Calculated properties

formula  method  remark  gate threshold voltage shift [V]  additional thickness [angstrom]  per-cation energy referenced to the corresponding crystalline oxide [eV]
amorphous SiO2/largely crystalline HfO2 with an oxide layer of 75% Sr and 25% In  DFT (r2SCAN)  a learned potential made the glass  -1.067  2.455  -0.773